Computed values

formula & case & method & remark & coating-induced spin moment change of the ferromagnetic slab [μB per molecule] \\
\hline
(0001) face of bare cobalt & ordered monolayer of the carboxylic acid C3H6O2 (R-COOH → RCOO* + ½ H2, R = ethyl), 4.76 × 10¹⁴ molecules/cm², 1 per cell & optB88-vdW on rev-vdW-DF2 geometries & not checked against measurements; uncertain by about 0.2 μB & -0.1 \\